Calculations on an O atom (bonded to 1 In and 2 Ga; 3.41 Å from the defect) at an O vacancy (charge 0; the missing O was bonded to 1 In, 2 Ga and 1 Zn; nearest metals In at 1.6 Å, Ga at 1.7 Å, Ga at 2.3 Å, Zn at 2.8 Å and Ga at 3.4 Å) in In-Ga-Zn oxide (amorphous, 2:3:1 metal atomic ratio) with HSE06 on r2SCAN geometries (remark: such values missed their lab check; a learned potential made the glass) yield a quadrupole coupling C_Q of ¹⁷O of 5.05 MHz.
With LAK on r2SCAN geometries, we obtain for an O atom (bonded to 1 In, 1 Ga and 2 Zn; 3.97 Å from the defect) at interstitial H (charge +1; as a hydroxyl; nearest metals Ga at 2.2 Å, Ga at 2.4 Å, Zn at 2.5 Å, In at 3.0 Å and In at 3.0 Å) in In-Ga-Zn oxide (amorphous, 3:2:1 metal atomic ratio) (remark: such values missed their lab check; a learned potential made the glass; the sign means little, as η is near 1) a quadrupole coupling C_Q of ¹⁷O of 1.20 MHz.
With HSE06 on r2SCAN geometries, we obtain for an O atom (bonded to 2 In, 1 Ga and 1 Zn; 3.93 Å from the defect) at interstitial H (charge +1; as a hydroxyl; nearest metals In at 2.6 Å, In at 2.6 Å, Zn at 2.7 Å, In at 2.8 Å and In at 3.3 Å) in amorphous In-Ga-Zn oxide (In:Ga:Zn = 10:1:1) (remark: such values missed their lab check; a learned potential made the glass) a quadrupole coupling C_Q of ¹⁷O of -3.56 MHz.
With r2SCAN meta-GGA, we obtain for an O atom (bonded to 1 In, 1 Ga and 1 Zn; 2.84 Å from the defect) at an O vacancy (charge +2; the missing O was bonded to 2 Ga and 1 Zn; nearest metals Ga at 2.2 Å, Zn at 2.5 Å, Ga at 2.9 Å, Ga at 3.0 Å and Ga at 3.2 Å) in In-Ga-Zn oxide (amorphous, 1:4:1 metal atomic ratio) (remark: such values missed their lab check; a learned potential made the glass; includes a lasting rearrangement of the glass) a quadrupole coupling C_Q of ¹⁷O of 5.25 MHz and a field-gradient asymmetry η of 0.36.
With r2SCAN meta-GGA, we obtain for an O atom (bonded to 2 In, 1 Ga and 1 Zn; 3.32 Å from the defect) at an O vacancy with one H 2.6 Å away (charge -1; as H on metal; the missing O was bonded to 1 In, 1 Ga and 1 Zn; the metals nearest to the vacant site are In at 1.5 Å, Ga at 1.6 Å, Ga at 2.6 Å, Ga at 3.5 Å and Ga at 3.6 Å) in amorphous InGaZnO4 (remark: such values missed their lab check; a learned potential made the glass; the structure isn't a minimum in HSE06; metals trap two of the electrons, and in HSE06 such forms are almost never as stable as charge +1) a quadrupole coupling C_Q of ¹⁷O of 1.24 MHz and a field-gradient asymmetry η of 0.55.
Calculations on an O atom (bonded to 3 In and 1 Zn; 2.79 Å from the defect) at two interstitial H from a split H2 (charge 0; as one H on metal and a hydroxyl; the metals nearest to either H are Zn at 1.6 Å, Zn at 2.4 Å, In at 2.5 Å, Zn at 2.6 Å and In at 2.7 Å) in amorphous indium-zinc oxide (2:1 In:Zn) with LAK on r2SCAN geometries (remark: such values missed their lab check; a learned potential made the glass) yield a quadrupole coupling C_Q of ¹⁷O of 3.60 MHz.
With HSE06 on r2SCAN geometries, we obtain for an O atom (bonded to 1 In and 2 Zn; to 2 In and 2 Zn without the defect; 2.56 Å from the defect) at an O vacancy with two H 4.1 and 4.2 Å away (charge 0; as two H on metals; the missing O was bonded to 4 In; the metals nearest to the vacant site are In at 2.3 Å, In at 2.6 Å, In at 2.6 Å, In at 2.8 Å and Zn at 3.0 Å) in amorphous In-Zn oxide (In:Zn = 1:2) (remark: such values missed their lab check; a learned potential made the glass) a quadrupole coupling C_Q of ¹⁷O of 4.66 MHz.
With LAK on r2SCAN geometries, we obtain for an O atom (neighbours Ga at 1.86 Å (which has 5 O), Zn at 1.96 Å (4 O), Zn at 2.00 Å (3 O); 3.05 Å from the defect) at interstitial H (charge -1; as H on metal; nearest metals Zn at 1.7 Å, Zn at 1.8 Å, Zn at 2.7 Å, Zn at 3.0 Å and Zn at 3.3 Å) in amorphous Ga-Zn oxide (Ga:Zn = 1:2) (remark: such values missed their lab check; a learned potential made the glass; usually not the lowest form at this charge; includes a lasting rearrangement of the glass) a quadrupole coupling C_Q of ¹⁷O of -3.93 MHz and a field-gradient asymmetry η of 0.87.
Calculations on an O atom (bonded to 2 In, 1 Ga and 1 Zn; to 2 In, 1 Ga and 2 Zn without the defect; 3.17 Å from the defect) at interstitial H (charge -1; as a hydroxyl; nearest metals Zn at 2.5 Å, Ga at 2.7 Å, Zn at 2.7 Å, In at 2.9 Å and In at 2.9 Å) in In-Ga-Zn oxide (amorphous, 2:1:3 metal atomic ratio) with LAK on r2SCAN geometries (remark: such values missed their lab check; a learned potential made the glass; it may ionize in a larger cell; metals trap two of the electrons, and in HSE06 such forms are almost never as stable as charge +1; includes a lasting rearrangement of the glass) yield a quadrupole coupling C_Q of ¹⁷O of -1.17 MHz.
With HSE06 on r2SCAN geometries, we obtain for an O atom (bonded to 2 Ga and 1 Zn at 1.81 to 1.99 Å) in amorphous gallium-zinc oxide (2:1 Ga:Zn) (quenched sample no. 5, free of defects) (remark: such values missed their lab check; a learned potential made the glass) a quadrupole coupling C_Q of ¹⁷O of 5.44 MHz.
With r2SCAN meta-GGA, we obtain for an O atom (bonded to 3 In and 1 Ga; to 2 In and 1 Ga without the defect; 2.41 Å from the defect) at an O vacancy (charge +2; the missing O was bonded to 2 In and 2 Ga; nearest metals In at 1.8 Å, Ga at 2.1 Å, In at 2.2 Å, Ga at 2.6 Å and Ga at 3.4 Å) in amorphous indium-gallium oxide (2:1 In:Ga) (remark: such values missed their lab check; a learned potential made the glass; includes a lasting rearrangement of the glass) a quadrupole coupling C_Q of ¹⁷O of 4.17 MHz and a field-gradient asymmetry η of 0.69.
Calculations on an O atom (bonded to 1 Ga and 2 Zn; 3.14 Å from the defect) at interstitial H (charge -1; as H on metal; nearest metals Zn at 1.6 Å, Zn at 1.8 Å, Zn at 2.9 Å, In at 3.3 Å and Ga at 3.5 Å) in In-Ga-Zn oxide (amorphous, 1:2:1 metal atomic ratio) with LAK on r2SCAN geometries (remark: such values missed their lab check; a learned potential made the glass; usually not the lowest form at this charge; includes a lasting rearrangement of the glass) yield a quadrupole coupling C_Q of ¹⁷O of 3.99 MHz.